Calculations on V4MoAl [P4/mmm] with HISS yield a calculated band gap of 0.00 eV. Calculations on orthorhombic Tl$_3$NbO$_4$ [Imm2, No. 44] with r²SCAN0 yield a calculated band gap of 4.26 eV. With HISS+SOC, we obtain for NaSbSe3 [C2/m] a calculated band gap of 2.17 eV. With DFT-HSE06, we obtain for rhombohedral BaBiO3 [R-3] (+0.75% biaxial strain in the (11-20) plane) (remark: doubtful: the cells may differ in a second way, such as a distortion that only some of them made, so their differences needn't come from the stated change) a calculated band gap of 0.94 eV.